Calculated properties

pristine GaN(10-10), ordered monolayer of the phosphonic acid C12H27O3P (R-PO(OH)2 → RPO3H* + H*, R = dodecyl, H* on a surface anion), molecules packed at 2.43 per nm², 2 to a cell by BEEF-vdW on rev-vdW-DF2 geometries (remark: this kind of calculation missed its lab check; such changes were mostly too negative; protons moved, so the layer isn't quite the equation's product) → ΔWF upon coating (vacuum-level offset, band bending not included) 0.77 eV
initially clean m-HfO2(-111) carrying 0.8 added HBr per nm², recoil ejection of OH from the surface, OH launched as a whole along the outward normal, its O having 2 bonds to surface Hf and lying 1.11 Å below the outermost atom, 1.31 nm² surface cell, T = 0 K by r2SCAN (remark: not checked against measurements) → unrelaxed binding energy of OH (cost of removal as a neutral unit, all atoms fixed) 6.45 eV
amorphous In-Ga oxide (In:Ga = 1:2), Ga atom (bonded to 4 O; 3.63 Å from the defect) at an O vacancy holding one H (charge -1; as H on metal; the missing O was bonded to 2 Ga; nearest metals Ga at 1.4 Å, Ga at 1.7 Å, Ga at 2.6 Å, In at 2.9 Å and In at 3.5 Å) by LAK on r²SCAN geometries (remark: such values missed their lab check; a learned potential made the glass; metals trap two of the electrons, and in HSE06 such forms are almost never as stable as charge +1) → C_Q(⁷¹Ga) 20.5 MHz
amorphous In-Ga oxide (In:Ga = 1:5), O atom (bonded to 3 Ga; 2.83 Å from the defect) at interstitial H (charge -1; as a hydroxyl; nearest metals Ga at 2.2 Å, Ga at 2.3 Å, In at 2.7 Å, Ga at 3.3 Å and Ga at 3.6 Å) by r2SCAN (remark: such values missed their lab check; a learned potential made the glass; the structure isn't a minimum in HSE06; it may ionize in a larger cell; metals trap two of the electrons, and in HSE06 such forms are almost never as stable as charge +1) → nuclear quadrupole coupling constant C_Q of ¹⁷O 6.22 MHz, ηQ 0.19
α-elemental tantalum, Ga on a lattice site by PBEsol (remark: this method missed its lab check) → relaxation volume ΔV_rel -2.5 Å³, dE_f/dε for biaxial strain in the (110) plane, tension positive 31 meV/%, strain derivative of the defect formation energy under uniaxial tension along [100] 8 meV/%
gaseous TaF5(py), name: pentafluoro(pyridine)tantalum by binary-encounter-Bethe (BEB) theory on G0W0 levels//ωB97X-D3(BJ) (remark: not checked against measurements) → Maxwellian-averaged ionization rate coefficient at an electron temperature of 2 eV 1.8e-16 m³/s, Maxwellian-averaged ionization rate coefficient at an electron temperature of 3 eV 2e-15 m³/s, Maxwellian-averaged ionization rate coefficient at an electron temperature of 5 eV 1.7e-14 m³/s, Maxwellian-averaged ionization rate coefficient at an electron temperature of 10 eV 1.1e-13 m³/s
otherwise clean AlN(10-10), reaction Mg(C5H5)2(g) + NH2* → NH(MgC5H5)* + C5H6(g) (exchange with a surface group; the two bonds swap partners) at a surface Al atom, a neighbouring N bears H, 1.23 nm² cell by RPBE//r²SCAN+rVV10 (remark: not checked against measurements; a higher saddle may lie on the way; a lower path may exist; crowded by its periodic images) → transition state energy with respect to the isolated reactants 1.24 eV, energy barrier of the reverse surface reaction, from adsorbed products 0.08 eV
the reaction SiH4* → SiH3* + H* on Si-terminated NiSi2(111) precovered with 15.6 Ni per nm², 1.15 nm² cell by r²SCAN+rVV10//rev-vdW-DF2 (remark: the same calculation in rev-vdW-DF2 missed its lab check on clean surfaces' barriers; it binds differently on the clean surface) → ΔETS relative to the clean surface (gas-phase reference for both) -2.38 eV
thermal ALD of MoSi2 on Mo/Si-terminated tetragonal MoSi2(110) from Mo((CH3)3CN)2(N(CH3)2)2, then SiH2I2, doses: 10 Pa for 2 s then 100 Pa for 10 s, with 5 s purges by a mean-field microkinetic model on r²SCAN+rVV10//rev-vdW-DF2 (worse than guessing on published processes) (remark: this model missed its lab check; growth from the precursor alone may be false; the model has no sink for the precursor's carbon, so any that stays limits growth; some by-products' volatility is assumed; saturation is unsure, as dense layers rebuild the surface; no growth of MoSi2, with solid Si3N4 favoured; that may be false, as this functional puts deposition too far uphill) → net Mo growth per cycle at 100 °C 0.00 atoms/nm², net Si growth per cycle at 100 °C 0.00 atoms/nm², net Mo growth per cycle at 200 °C 0.00 atoms/nm², net Si growth per cycle at 200 °C 0.0061 atoms/nm², net Mo growth per cycle at 300 °C 0.00 atoms/nm², net Si growth per cycle at 300 °C 0.00 atoms/nm²
magnesium aluminium oxide spinel in Fd-3m, cubic, Nb incorporated on the Al sublattice by DD-RSH-CAM (remark: less sure for a partly filled d or f shell; the host's gap may be too wide) → (+2/+1) CTL above the VBM 4.47 eV, (+2/+1) CTL below the CBM 4.76 eV, (+1/0) CTL above the VBM 5.81 eV, (+1/0) CTL below the CBM 3.42 eV, (0/−1) CTL above the VBM 7.13 eV, (0/−1) CTL below the CBM 2.10 eV
WSi2(112) surface reaction WCl6* → WCl5* + Cl* (tetragonal structure, Si-terminated slab, 6.4 at./nm² of preadsorbed Cl), in-plane cell area 1.24 nm² by harmonic transition-state theory on rev-vdW-DF2 (remark: this method missed its lab check on clean surfaces' barriers; the surface itself rearranges; it may split as it lands; a ligand has nearly left the adsorbed molecule; the layer has a lower arrangement that the search missed; the barrier may be too high, as the path starts above the reactants' lowest state; the layer rearranges into a higher form than its reference, and a lower one may exist; may include a further rebuilding of the surface; may be too fast, as any rise to the separated fragments isn't counted) → log10 of the forward rate coefficient in s⁻¹ at 200 °C 8.4, log10 of the forward rate coefficient in s⁻¹ at 300 °C 9.1, log10 of the forward rate coefficient in s⁻¹ at 400 °C 9.6
cleavage of AlBrI* into AlI* + Br* on a D0₂₃ ZrAl3(110) slab terminated by Al by RPBE//rev-vdW-DF2 → activation energy from the adsorbed reactant 0.24 eV